According to r²SCAN+U+rVV10, hexagonal CsNiCl₃ [P6₃/mmc] has a ΔHf of -1.6 eV atom⁻¹.

According to r²SCAN, trigonal BaZrV₂O₈ [P3̄m1] has a ΔHf of -3.1 eV atom⁻¹.

At the r²SCAN level, orthorhombic Ba₄Nb₁₄O₂₃ [Cmmm] shows a ΔHf of -2.7 eV atom⁻¹.

According to r²SCAN+rVV10, W2MoTe6 [P-6m2] has a ΔHf of -0.1 eV atom⁻¹.